compound & space group & system & functional & remark & result \\
\hline
Al$_{2}$MgSe$_{4}$ & R$\bar{3}$m & $\mathrm{Si_{Al}}$ & HSE06 & - & trap level E$_{t}$ − E$_{v}$ (-1/+1) 1.24 eV; trap depth E$_{c}$ − E$_{t}$ (-1/+1) 0.84 eV \\
silver bismuth disulfide & R$\bar{3}$m & $\mathrm{Bi_{Ag}}$ & HSE06 & further charges may be stable & trap level E$_{t}$ − E$_{v}$ (+1/+2) 1.11 eV; trap depth E$_{c}$ − E$_{t}$ (+1/+2) 0.00 eV; trap level E$_{t}$ − E$_{v}$ (0/+1) 1.11 eV; trap depth E$_{c}$ − E$_{t}$ (0/+1) 0.00 eV \\